MnAgCuAl in F-43m, #216, +1% biaxial strain in the (001) plane | PBEsol | magnetic moment 0.9 μB/atom
rutile vanadium dioxide | HSE12s | magnetic moment 0.3 μB/atom
Sr3NiN2O in P4/mmm, #123, +1.5% biaxial strain in the (001) plane, other dimensions held | EV93 | magnetic moment 0.0 μB/atom
CoPd3Pt3 in R3m, #160, spins ferromagnetic | r²SCAN | magnetic moment 0.6 μB/atom
RuGe3O8 in Immm | MS2 | magnetic moment 0.2 μB/atom
Sr3HfTiMnO9 in P3m1 | mBJ | magnetic moment 0.2 μB/atom
Fe2Co3Pd2 in C2/m | r²SCAN | magnetic moment 1.7 μB/atom
Mn5Fe2Ni7 in P4/mmm, #123, +1.2% biaxial strain in the (001) plane | PBEsol | magnetic moment 2.0 μB/atom
cerium(III) oxyfluoride in P4/nmm, #129 | PBEsol | magnetic moment 0.3 μB/atom
WTa3Co7Cu in P3m1, #156 | mBEEF | magnetic moment 0.8 μB/atom
Ti2MnFeIr2Al2 in P-4m2, #115 | LDA | magnetic moment 0.1 μB/atom
Fe5Pd in P-3m1, #164 | r2SCAN+SOC | magnetic moment 2.4 μB/atom
Fe3CoPdMn in P3m1, #156 | HSE06 | magnetic moment 2.4 μB/atom
Ti2VIr2CoAl2 in P-4m2, #115, P-4m2 order with 100% unlike pairs | r²SCAN | magnetic moment 0.5 μB/atom
CaCoNiSn2 in I-4m2, #119 | HSE06 | magnetic moment 0.3 μB/atom
RbCuMnTe2 in I-4m2, #119, -2.4% uniaxial strain along [001] | r²SCAN | magnetic moment 1.0 μB/atom